Relaxed structures from a DFT study of interstitial Re in Al6Re (Cmcm)

They can include metastable forms and reference structures, such as a clean host or a free molecule. Learned potentials proposed many of the starting structures, and made any amorphous part.

A periodic cell (Al192Re33), relaxed in r2SCAN:
225
Lattice="0 -13.1459 -8.9986 0 13.1459 -8.9986 15.1801 0 8.9986" pbc="T T T"
Al 1.35 1.361 -15.838
Al 0.065 -0.869 -14.393
Al 1.373 -3.277 -13.543
Al 3.789 -1.794 -13.466
Al 2.403 0.437 -13.498
Al 1.339 3.261 -13.508
Al 5.206 0.344 -13.448
Al 7.659 0.873 -12.563
Al 3.788 4.122 -12.544
Al 1.174 -1.075 -11.57
Al 2.261 -5.025 -11.44
Al 1.373 -7.95 -11.263
Re 3.723 -0.239 -11.326
Re 0.002 9.584 -11.265
Al 5.08 -4.634 -11.238
Re 0.141 -3.507 -11.243
Al 8.857 -1.333 -11.244
Al 2.397 1.974 -11.181
Al 5.153 1.968 -11.216
Re 7.6 3.027 -11.242
Al 1.368 5.222 -11.237
Re 3.798 6.294 -11.245
Al 3.053 -2.696 -11.031
Al 5.851 -1.644 -11.032
Al 0.028 -5.635 -9.853
Al 7.609 0.86 -9.925
Al 3.796 4.2 -9.87
Al 0.001 7.45 -9.914
Al 2.387 0.041 -9.063
Al 5.148 0.208 -9.068
Al 1.333 -9.843 -9.008
Al 2.472 -6.687 -8.981
Al 5.138 -6.616 -8.98
Al 8.887 -3.283 -8.999
Al 10.057 0.002 -9.001
Al 12.718 0.032 -9.001
Al 1.304 3.306 -9.007
Al 6.265 3.264 -8.996
Al 8.922 3.299 -8.998
Al 2.466 6.621 -9.009
Al 5.128 6.633 -9.005
Al 1.33 9.848 -9.024
Al 6.207 -3.274 -8.908
Al 1.437 -3.04 -8.947
Re 3.912 -2.021 -8.796
Al 3.79 -10.841 -8.181
Al 7.605 -7.449 -8.09
Al 11.377 -4.152 -8.097
Al 7.581 -0.867 -8.075
Al 15.165 -0.871 -8.098
Al 3.76 2.418 -8.107
Al 11.377 2.429 -8.086
Al 7.587 5.713 -8.084
Al 3.812 -4.282 -8.013
Al 3.798 9.035 -8.024
Re 7.6 -9.589 -6.751
Al 2.41 -8.522 -6.763
Al 5.189 -8.511 -6.778
Re 15.167 -3.006 -6.761
Al 10.037 -1.912 -6.754
Al 12.763 -1.911 -6.763
Re 3.803 0.272 -6.789
Al 1.374 1.361 -6.751
Al 8.97 1.371 -6.752
Re 0.006 3.562 -6.76
Re 7.582 3.565 -6.754
Al 2.429 4.647 -6.795
Al 5.165 4.651 -6.769
Al 12.748 4.659 -6.788
Re 3.799 6.85 -6.763
Al 2.399 11.183 -6.841
Al 5.205 11.186 -6.811
Re 3.795 -12.911 -6.701
Re 3.792 -6.347 -6.72
Re 11.4 -6.288 -6.742
Al 1.366 -5.211 -6.748
Al 6.247 -5.236 -6.698
Al 8.986 -5.22 -6.745
Re 7.654 -3.015 -6.711
Al 2.408 -1.943 -6.678
Re 11.394 0.29 -6.747
Al 6.228 1.36 -6.738
Al 13.804 1.366 -6.69
Al 10.012 4.657 -6.739
Al 1.38 7.948 -6.741
Al 8.962 7.936 -6.743
Al 6.22 7.951 -6.715
Al 5.243 -1.958 -6.619
Al 3.826 -10.626 -5.532
Al 3.794 2.426 -5.451
Al 7.612 -7.462 -5.398
Al 0.002 -7.425 -5.442
Al 11.421 -4.143 -5.412
Al 0.001 -0.87 -5.385
Al 7.619 -0.864 -5.403
Al 11.399 2.426 -5.397
Al 0.004 5.696 -5.414
Al 7.593 5.703 -5.4
Al 3.811 -4.366 -5.164
Al 3.798 8.895 -5.227
Al 2.464 6.433 -4.55
Al 6.263 -9.882 -4.499
Al 8.926 -9.867 -4.493
Al 2.444 -6.666 -4.492
Al 5.149 -6.686 -4.491
Al 10.066 -6.553 -4.488
Al 12.715 -6.578 -4.493
Al 1.319 -3.32 -4.516
Al 6.295 -3.323 -4.495
Al 8.952 -3.311 -4.478
Al 13.879 -3.232 -4.483
Al 12.704 -0.068 -4.512
Al 2.478 0.041 -4.517
Al 5.129 0.04 -4.513
Al 10.062 0.035 -4.494
Al 1.345 3.312 -4.503
Al 6.259 3.274 -4.502
Al 8.919 3.273 -4.505
Al 13.834 3.413 -4.5
Al 5.136 6.527 -4.503
Al 12.711 6.549 -4.499
Al 10.048 6.594 -4.492
Al 6.231 9.86 -4.491
Al 8.888 9.873 -4.473
Al 3.804 -2.335 -3.731
Al 15.037 1.01 -3.718
Al 11.389 -8.982 -3.58
Al 7.595 -5.716 -3.587
Al 15.111 -5.678 -3.611
Al 11.391 -2.437 -3.565
Al 0.001 0.886 -3.604
Al 7.59 0.864 -3.585
Al 3.811 4.096 -3.572
Al 11.358 4.17 -3.587
Al 7.571 7.442 -3.578
Al 15.17 7.432 -3.595
Al 11.347 10.729 -3.574
Al 12.759 -11.221 -2.26
Al 2.434 -4.646 -2.313
Al 5.16 -4.647 -2.312
Al 1.371 -1.366 -2.282
Al 6.222 -1.372 -2.259
Re 3.799 -0.292 -2.258
Al 12.727 1.952 -2.269
Al 6.244 5.196 -2.25
Al 12.744 8.503 -2.257
Al 10.029 -11.21 -2.234
Al 6.222 -7.936 -2.227
Al 8.973 -7.93 -2.245
Al 13.82 -7.921 -2.219
Re 11.402 -6.841 -2.243
Al 10.023 -4.651 -2.228
Al 12.792 -4.619 -2.241
Re 7.592 -3.567 -2.249
Al 8.963 -1.365 -2.243
Al 13.758 -1.394 -2.213
Re 11.379 -0.278 -2.246
Al 2.426 1.91 -2.236
Al 5.175 1.901 -2.232
Al 10.009 1.925 -2.242
Re 0.003 3.009 -2.249
Re 7.594 3.001 -2.248
Re 15.153 3.046 -2.248
Al 8.96 5.212 -2.245
Al 13.797 5.234 -2.225
Re 3.832 6.227 -2.235
Re 11.371 6.302 -2.244
Al 9.991 8.503 -2.233
Re 7.539 9.576 -2.234
Re 11.387 12.872 -2.247
Al 3.795 -2.48 -0.978
Al 15.14 0.865 -0.98
Al 11.397 -8.975 -0.896
Al 7.596 -5.707 -0.909
Al 11.399 -2.406 -0.881
Al 0.018 0.864 -0.915
Al 7.583 0.872 -0.895
Al 3.812 4.12 -0.895
Al 11.385 4.168 -0.896
Al 7.553 7.457 -0.888
Al 11.359 10.739 -0.902
Al 13.851 -9.894 0.001
Al 10.061 -6.568 0.006
Al 12.724 -6.521 -0.006
Al 6.26 -3.313 -0.009
Al 8.927 -3.299 0.005
Al 13.913 -3.276 -0.007
Al 2.465 -0.077 -0.004
Al 5.128 -0.066 0.001
Al 10.054 0.015 0.007
Al 12.706 0.052 0.003
Al 6.27 3.265 0
Al 8.927 3.285 0.004
Al 13.834 3.276 0.002
Al 10.051 6.581 0.004
Al 12.712 6.592 0.001
Al 13.844 9.846 -0.014
Al 15.165 -7.462 0.872
Al 11.403 -4.146 0.92
Al 7.602 -0.887 0.892
Al 11.383 2.433 0.922
Al 15.178 5.71 0.902
Al 15.118 -0.796 0.959
Re 15.171 -9.579 2.24
Al 12.743 -1.912 2.246
Al 6.234 1.353 2.166
Al 12.762 4.652 2.241
Re 11.389 -6.284 2.253
Al 13.808 -5.198 2.259
Re 7.608 -3.002 2.255
Re 15.161 -2.99 2.259
Al 10.012 -1.909 2.275
Re 11.383 0.291 2.255
Al 8.969 1.361 2.269
Al 13.804 1.375 2.281
Al 10.023 4.655 2.257
Al 13.817 7.938 2.252
Al 11.377 -4.15 3.607
Al 7.563 -0.832 3.574
Al 11.391 2.423 3.606
Al 13.834 -3.273 4.506
Al 10.059 0 4.506
Al 12.71 -0.006 4.505
Al 13.858 3.306 4.501
Al 13.804 -1.361 6.756

A periodic cell (Al192Re33), relaxed in r2SCAN:
225
Lattice="0 -13.1459 -8.9986 0 13.1459 -8.9986 15.1801 0 8.9986" pbc="T T T"
Re 0.001 -3.002 -15.748
Al 1.372 1.375 -15.749
Al 1.314 -3.302 -13.502
Al 2.462 0.049 -13.482
Al 5.123 0.05 -13.482
Al 1.329 3.284 -13.48
Al 3.793 -2.364 -12.635
Al 7.592 0.881 -12.597
Al 0.009 7.437 -12.595
Al 3.792 4.087 -12.507
Al 2.416 -4.596 -11.293
Al 5.171 -4.597 -11.293
Al 1.365 -1.363 -11.271
Al 6.22 -1.363 -11.271
Al 8.971 -1.353 -11.268
Re 3.792 6.287 -11.257
Re 3.793 -0.28 -11.241
Al 2.429 1.923 -11.193
Al 5.156 1.923 -11.193
Re -0.001 3.006 -11.236
Re 7.586 3.006 -11.236
Al 1.368 5.204 -11.23
Al 1.376 -7.875 -11.085
Al 3.793 -2.458 -9.953
Al 7.602 0.838 -9.922
Al 3.792 4.276 -9.74
Al 3.791 -8.408 -9.103
Al 1.354 -9.868 -8.973
Al 2.401 -6.206 -9.027
Al 5.184 -6.205 -9.026
Al 1.329 -3.319 -8.995
Al 6.256 -3.318 -8.995
Al 8.924 -3.234 -9.003
Al 2.432 -0.115 -8.997
Al 5.153 -0.115 -8.997
Al 10.058 0 -9.002
Al 12.714 0.009 -9.003
Al 1.293 3.198 -9.003
Al 6.292 3.199 -9.003
Al 8.943 3.272 -9.003
Al 2.464 6.648 -9.009
Al 5.121 6.648 -9.009
Al 1.332 9.87 -9.004
Al 3.792 2.173 -8.387
Al 3.793 -10.835 -8.261
Al 0.046 -7.449 -8.113
Al 7.539 -7.45 -8.114
Al 11.376 -4.151 -8.107
Al 7.601 -0.864 -8.066
Al 15.178 -0.855 -8.08
Al 11.4 2.425 -8.088
Al 7.612 5.689 -8.138
Al 3.792 -4.055 -7.968
Al 3.793 9.022 -8.046
Al 2.347 4.619 -7.005
Al 5.237 4.619 -7.004
Re 3.792 -6.335 -6.802
Re 11.372 -6.284 -6.753
Al 8.96 -5.211 -6.784
Al 12.754 -1.917 -6.751
Re 3.793 0.24 -6.759
Re 11.383 0.286 -6.751
Al 1.353 1.353 -6.751
Al 6.232 1.354 -6.752
Re 7.625 3.573 -6.761
Al 12.759 4.658 -6.756
Al 1.366 7.953 -6.771
Al 6.219 7.953 -6.771
Al 8.972 7.956 -6.776
Re 3.792 -12.87 -6.723
Re 7.601 -9.581 -6.742
Al 2.394 -8.532 -6.702
Al 5.19 -8.532 -6.702
Al 1.351 -5.22 -6.672
Al 6.234 -5.219 -6.672
Re 7.595 -3.012 -6.745
Al 2.405 -1.942 -6.724
Al 5.18 -1.942 -6.725
Al 10.018 -1.918 -6.737
Al 8.965 1.364 -6.74
Al 13.806 1.363 -6.738
Al 10.031 4.656 -6.746
Re 3.792 6.861 -6.734
Al 2.423 11.226 -6.708
Al 5.162 11.226 -6.707
Al 3.792 -10.678 -5.473
Al 3.791 2.344 -5.535
Al 7.625 5.773 -5.478
Al 7.601 -7.443 -5.413
Al 11.384 -4.143 -5.419
Al 7.603 -0.891 -5.375
Al 15.176 -0.87 -5.397
Al 11.364 2.421 -5.401
Al 3.793 8.998 -5.403
Al 3.793 -4.276 -5.312
Re 3.791 4.661 -4.956
Al 6.256 -9.861 -4.482
Al 8.925 -9.864 -4.492
Al 2.46 -6.653 -4.508
Al 5.125 -6.654 -4.508
Al 10.049 -6.556 -4.5
Al 12.705 -6.549 -4.502
Al 1.324 -3.289 -4.498
Al 6.261 -3.288 -4.498
Al 8.922 -3.306 -4.504
Al 13.838 -3.287 -4.505
Al 2.466 -0.084 -4.505
Al 5.119 -0.086 -4.505
Al 10.044 0.022 -4.497
Al 12.707 0.008 -4.501
Al 8.852 3.307 -4.493
Al 13.84 3.282 -4.493
Al 1.459 3.55 -4.492
Al 6.128 3.554 -4.496
Al 10.06 6.598 -4.503
Al 12.716 6.59 -4.5
Al 6.271 9.844 -4.503
Al 8.927 9.859 -4.505
Al 2.4 6.728 -4.431
Al 5.187 6.726 -4.431
Al 0.046 0.935 -3.653
Al 7.541 0.934 -3.651
Al 11.402 -8.982 -3.604
Al 7.576 -5.709 -3.596
Al 3.792 -2.451 -3.61
Al 11.377 -2.405 -3.603
Al 15.174 0.881 -3.599
Al 11.364 4.164 -3.605
Al 11.388 10.741 -3.603
Al 15.145 -5.724 -3.548
Al 7.621 7.422 -3.546
Al 3.82 3.853 -2.663
Al 10.024 -11.219 -2.256
Al 12.779 -11.207 -2.271
Al 8.961 -7.937 -2.254
Re 11.38 -6.85 -2.251
Al 2.418 -4.662 -2.292
Al 5.167 -4.661 -2.292
Re 7.59 -3.566 -2.256
Re 15.159 -3.547 -2.258
Al 8.952 -1.352 -2.278
Al 13.795 -1.354 -2.269
Re 3.791 -0.347 -2.254
Re 11.37 -0.27 -2.255
Al 9.985 1.94 -2.271
Al 12.742 1.927 -2.257
Re 0.057 3.03 -2.253
Re 7.526 3.031 -2.253
Al 13.805 5.209 -2.254
Re 11.386 6.296 -2.251
Re 7.606 9.6 -2.258
Re 15.174 9.579 -2.256
Re 11.395 12.876 -2.255
Al 6.217 -7.941 -2.231
Al 13.813 -7.938 -2.243
Al 10.008 -4.647 -2.248
Al 12.732 -4.63 -2.246
Al 1.354 -1.372 -2.244
Al 6.23 -1.372 -2.243
Al 8.956 5.206 -2.244
Re 3.794 6.332 -2.212
Al 10.034 8.516 -2.246
Al 12.757 8.498 -2.248
Al 5.221 1.747 -2.087
Al 2.374 1.762 -2.091
Al 6.221 5.284 -2.078
Al 11.398 -9.001 -0.922
Al 7.591 -5.687 -0.906
Al 15.092 -5.659 -0.883
Al 3.792 -2.476 -0.936
Al 11.37 -2.405 -0.914
Al 15.164 0.837 -0.924
Al 7.622 0.86 -0.929
Al 11.368 4.145 -0.922
Al 7.675 7.49 -0.879
Al 15.174 7.458 -0.907
Al 11.396 10.742 -0.914
Al 13.868 -9.853 -0.01
Al 10.063 -6.561 -0.004
Al 12.71 -6.601 0.005
Al 6.252 -3.274 -0.005
Al 8.916 -3.273 -0.003
Al 13.842 -3.238 -0.005
Al 2.454 -0.076 0.031
Al 5.13 -0.08 0.033
Al 10.052 0.008 -0.004
Al 12.707 0.001 -0.004
Al 6.23 3.279 0.025
Al 8.897 3.295 -0.01
Al 13.822 3.271 -0.004
Al 10.056 6.543 0.005
Al 12.703 6.586 -0.004
Al 13.849 9.872 -0.003
Al 11.389 -4.151 0.891
Al 7.588 -0.856 0.92
Al 15.164 -0.864 0.933
Al 11.365 2.425 0.911
Al 15.153 5.688 0.861
Re 11.393 -6.284 2.245
Al 13.805 -5.211 2.216
Re 7.584 -3.002 2.25
Al 10.011 -1.917 2.248
Re 11.382 0.286 2.248
Al 6.212 1.375 2.248
Re 15.139 3.573 2.237
Al 10.006 4.658 2.244
Al 13.793 7.956 2.223
Re 15.164 -9.581 2.256
Re 15.171 -3.012 2.253
Al 12.748 -1.918 2.261
Al 8.958 1.363 2.26
Al 13.8 1.364 2.26
Al 12.734 4.656 2.253
Al 15.142 5.771 3.521
Al 15.164 -7.444 3.585
Al 11.381 -4.143 3.58
Al 7.589 -0.87 3.602
Al 15.162 -0.891 3.623
Al 11.402 2.421 3.598
Al 13.843 -3.306 4.495
Al 10.059 0.008 4.497
Al 12.721 0.021 4.502
Al 13.913 3.308 4.506
Al 13.813 -1.352 6.721
Al 15.147 0.858 8.066

A periodic cell (Al192Re33), relaxed in r2SCAN:
225
Lattice="0 -13.1459 -8.9986 0 13.1459 -8.9986 15.1801 0 8.9986" pbc="T T T"
Al 0.003 -0.862 -17.081
Re 0.007 -3.009 -15.751
Al 1.37 1.376 -15.713
Al 1.331 -3.3 -13.499
Al 5.126 -0.141 -13.548
Al 2.453 -0.047 -13.501
Al 1.359 3.286 -13.489
Al 0 -5.71 -12.582
Al 3.779 -2.479 -12.569
Al 0.018 0.868 -12.575
Al 7.658 0.893 -12.608
Al 5.327 1.549 -11.44
Al 1.368 -7.947 -11.256
Al 6.217 -1.378 -11.263
Re 3.865 6.332 -11.323
Al 2.415 -4.674 -11.228
Al 5.164 -4.664 -11.232
Al 1.346 -1.378 -11.248
Al 8.95 -1.349 -11.216
Re 3.758 -0.348 -11.233
Al 2.509 1.935 -11.243
Re 0.051 3.002 -11.231
Re 7.449 3.064 -11.24
Al 4.529 3.874 -11.023
Al 1.734 4.933 -11.033
Al 0.007 -5.703 -9.892
Al 3.778 -2.455 -9.893
Al 0.037 0.884 -9.885
Al 7.562 0.935 -9.854
Al 5.204 6.615 -9.062
Al 2.442 6.782 -9.066
Al 1.329 -9.887 -9.006
Al 5.124 -6.651 -9.001
Al 2.462 -6.641 -8.996
Al 1.32 -3.309 -8.998
Al 6.256 -3.271 -9.007
Al 8.919 -3.322 -8.996
Al 5.118 -0.118 -8.98
Al 2.452 -0.045 -8.979
Al 12.709 0.004 -8.991
Al 10.046 0.051 -9.003
Al 8.857 3.294 -9.004
Al 1.325 9.835 -8.995
Al 1.385 3.301 -8.908
Al 6.153 3.536 -8.944
Re 3.679 4.555 -8.786
Al 3.8 -4.269 -8.179
Al 7.605 -7.446 -8.096
Al 11.393 -4.146 -8.085
Al 7.605 -0.89 -8.125
Al 11.366 2.425 -8.078
Al 0.011 5.705 -8.073
Al 3.829 8.991 -8.104
Al 3.792 -10.685 -8.023
Al 3.778 2.292 -8.011
Al 7.652 5.777 -8.037
Re 3.79 -12.87 -6.762
Re 7.602 -9.581 -6.76
Al 2.385 -8.534 -6.808
Al 5.19 -8.537 -6.837
Al 1.356 -5.222 -6.831
Al 6.24 -5.213 -6.838
Re 7.599 -3.007 -6.757
Al 5.179 -1.95 -6.761
Al 2.401 -1.94 -6.777
Al 10.021 -1.915 -6.786
Al 10.027 4.659 -6.752
Re 3.786 6.845 -6.787
Al 2.424 11.223 -6.769
Al 5.161 11.219 -6.794
Re 3.795 -6.339 -6.7
Re 11.376 -6.284 -6.746
Al 8.966 -5.208 -6.689
Al 12.758 -1.917 -6.738
Re 3.798 0.225 -6.72
Re 11.381 0.288 -6.744
Al 1.343 1.336 -6.698
Al 6.224 1.361 -6.746
Al 8.962 1.373 -6.739
Al 13.808 1.362 -6.743
Re 7.61 3.581 -6.738
Al 5.183 4.629 -6.671
Al 12.758 4.663 -6.723
Al 1.362 7.932 -6.737
Al 6.216 7.933 -6.749
Al 8.967 7.948 -6.716
Al 2.347 4.613 -6.611
Al 3.764 -4.055 -5.53
Al 0.027 -7.408 -5.423
Al 7.525 -7.444 -5.392
Al 11.37 -4.149 -5.395
Al 7.589 -0.854 -5.44
Al 15.177 -0.871 -5.399
Al 11.393 2.421 -5.39
Al 7.59 5.701 -5.382
Al 3.796 8.998 -5.449
Al 3.791 -10.827 -5.225
Al 3.778 2.204 -5.161
Al 6.216 -9.852 -4.542
Al 8.89 -9.807 -4.482
Al 3.801 -8.371 -4.462
Al 10.066 -6.642 -4.51
Al 12.707 -6.539 -4.493
Al 5.187 -6.14 -4.498
Al 1.327 -3.31 -4.498
Al 6.251 -3.314 -4.508
Al 13.851 -3.301 -4.504
Al 8.936 -3.162 -4.498
Al 2.441 -0.115 -4.49
Al 5.146 -0.096 -4.491
Al 10.059 -0.025 -4.497
Al 12.722 0.019 -4.491
Al 1.294 3.246 -4.494
Al 6.271 3.251 -4.514
Al 8.936 3.298 -4.491
Al 13.882 3.299 -4.472
Al 2.46 6.612 -4.511
Al 5.112 6.614 -4.515
Al 10.06 6.566 -4.493
Al 12.711 6.571 -4.491
Al 6.245 9.884 -4.501
Al 8.912 9.878 -4.497
Al 2.384 -6.232 -4.448
Al 7.732 -5.566 -3.715
Al 3.785 4.238 -3.731
Al 11.378 -9.011 -3.564
Al 11.412 -2.404 -3.586
Al 7.6 0.857 -3.593
Al 11.423 4.154 -3.573
Al 15.111 7.444 -3.564
Al 7.589 7.458 -3.603
Al 11.381 10.736 -3.579
Al 3.802 -2.452 -3.545
Al 6.413 -7.653 -2.568
Al 10.043 -4.623 -2.267
Al 2.43 1.924 -2.311
Al 5.156 1.926 -2.312
Al 10.026 1.928 -2.256
Re 7.588 3.009 -2.265
Al 6.219 5.206 -2.28
Re 3.791 6.28 -2.256
Al 10.011 8.497 -2.259
Al 9.978 -11.194 -2.239
Al 12.746 -11.225 -2.227
Al 9.011 -7.968 -2.212
Al 13.807 -7.939 -2.241
Re 11.39 -6.852 -2.245
Al 2.437 -4.606 -2.217
Al 5.193 -4.6 -2.182
Al 12.761 -4.649 -2.241
Re 15.175 -3.574 -2.247
Re 7.617 -3.529 -2.247
Al 1.368 -1.365 -2.225
Al 6.222 -1.352 -2.237
Al 13.81 -1.362 -2.243
Al 8.973 -1.34 -2.224
Re 3.792 -0.28 -2.246
Re 11.399 -0.272 -2.242
Al 12.779 1.929 -2.232
Al 8.966 5.21 -2.241
Al 13.912 5.239 -2.245
Re 11.383 6.297 -2.245
Al 12.741 8.508 -2.233
Re 7.587 9.58 -2.248
Re 15.17 9.598 -2.242
Re 11.369 12.877 -2.242
Al 7.63 -5.71 -0.978
Al 3.795 4.091 -0.977
Al 11.37 -8.981 -0.879
Al 3.794 -2.373 -0.87
Al 11.385 -2.406 -0.895
Al 7.589 0.876 -0.913
Al 11.411 4.164 -0.9
Al 7.572 7.435 -0.914
Al 15.161 7.431 -0.925
Al 11.373 10.743 -0.894
Al 13.843 -9.873 0.006
Al 12.716 -6.559 0.008
Al 10.064 -6.522 0.005
Al 6.286 -3.269 -0.007
Al 8.935 -3.298 0.004
Al 13.843 -3.29 0.005
Al 5.124 0.046 -0.01
Al 10.057 0.018 0.002
Al 12.719 0.007 0.005
Al 2.462 0.058 -0.006
Al 6.26 3.275 -0.023
Al 8.926 3.272 -0.012
Al 13.884 3.289 0
Al 10.052 6.603 -0.001
Al 12.714 6.573 -0.001
Al 13.848 9.87 0.002
Al 15.168 -7.461 0.893
Al 11.386 -4.141 0.924
Al 7.592 -0.865 0.903
Al 15.164 -0.878 0.909
Al 11.393 2.419 0.903
Re 7.583 -3.012 2.24
Re 15.17 -3.018 2.249
Al 10.008 -1.922 2.242
Al 10.006 4.66 2.237
Al 12.733 4.659 2.245
Al 13.8 7.942 2.248
Re 15.162 -9.576 2.256
Re 11.387 -6.284 2.256
Al 13.801 -5.213 2.271
Al 12.747 -1.92 2.258
Re 11.37 0.284 2.258
Al 6.21 1.374 2.259
Al 8.953 1.364 2.253
Al 13.784 1.351 2.254
Re 15.116 3.557 2.289
Al 11.379 -4.152 3.608
Al 7.586 -0.878 3.585
Al 15.158 -0.89 3.601
Al 11.348 2.429 3.587
Al 15.151 5.708 3.598
Al 13.844 -3.295 4.507
Al 10.055 -0.007 4.507
Al 12.704 0.019 4.511
Al 13.818 3.261 4.522
Al 15.175 0.855 5.414
Al 13.797 -1.359 6.756
Re 15.178 3.004 6.75
Al 15.174 0.866 8.091
